{"formula": "Ti5Ge", "sg": "Cmmm", "case": "(100) surface, 7.8 Å film", "xc": "HSE06 hybrid DFT", "remark": "doubtful: it includes the strain energy of another functional's geometry", "surface energy per unit area [J m⁻²]": 1.83}